RPBE run on Ni2CuAl (P4/mmm), (111) surface finished: ΔE_O (RPBE) = -0.20 eV